Li2Ga2S2TeSe [C2] | PBEsol | volume: 22.5 Å³/atom
ordered Sn0.25Si0.25Ge0.5 [P3m1], at p = 3 GPa | r2SCAN | volume: 23.9 Å³/atom